DFT results

According to r²SCAN, the neutral H interstitial (H(i)) in Al2AsSb (R3m) (28-atom supercell, elemental reference states) (remark: doubtful) has a formation energy E_f of 1.19 eV. According to PET-OMat-S (machine-learned potential), a neutral In-on-Sb antisite defect (InSb) (next to 3 Al and 1 In) in InAlSb2 (P3m1) (36-atom supercell, elemental reference states) has a formation energy E_f of 1.58 eV. According to PET-OMat-S (machine-learned potential), a neutral As vacancy (VAs) (next to 1 Al and 3 B) in AlBAs2 (R3m) (28-atom supercell, elemental reference states) has a formation energy E_f of 3.70 eV. At the PBE+D4 level, a neutral Bi-on-Te antisite defect (BiTe) (site 3 of 4) in BiSb3S2Te4 (Cm) (30-atom supercell, elemental reference states) (remark: doubtful: it includes the strain energy of another functional's geometry) shows a formation energy E_f of 1.10 eV. According to PBE+D3(BJ), a neutral Ga self-interstitial (Ga(i)) in InGaPAs (P1) (24-atom supercell, elemental reference states) (remark: doubtful: it includes the strain energy of another functional's geometry) has a formation energy E_f of 2.21 eV. According to SevenNet-l3i5+D3(BJ) (machine-learned potential), the neutral F interstitial (F(i)) in SnSi4C5 (Cm) (30-atom supercell, elemental reference states) has a formation energy E_f of 0.37 eV. At the PBE+D3 level, a neutral As vacancy in wurtzite GaAs (P63mc) (36-atom cell, As-rich) (remark: doubtful: it includes the strain energy of another functional's geometry) shows a formation energy E_f of 3.06 eV. At the LAK level, a neutral Ge vacancy (VGe) in GeSi2C2Sn (P3m1) (24-atom supercell, elemental reference states) (remark: doubtful: it includes the strain energy of another functional's geometry) shows a formation energy E_f of 0.23 eV. According to PBE+D3, a neutral Ga vacancy in zinc-blende GaP (F-43m) (32-atom cell, P-rich) has a formation energy E_f of 3.50 eV. According to r²SCAN+D3(BJ), a neutral Si-on-C antisite defect (SiC) (site 2 of 2) in Si6GeC5 (P31m) (36-atom supercell, elemental reference states) (remark: doubtful: it includes the strain energy of another functional's geometry) has a formation energy E_f of 2.10 eV. At the PBE level, a neutral Li-on-Al antisite defect (LiAl) (site 2 of 2) in Pd3Li3Al2 (Pmm2) (32-atom supercell, elemental reference states) shows a formation energy E_f of 0.46 eV. At the MACE-MPA-0 (machine-learned potential) level, the neutral O interstitial (O(i)) in LuTlSe2 (R-3m) (28-atom supercell, elemental reference states) shows a formation energy E_f of -1.47 eV.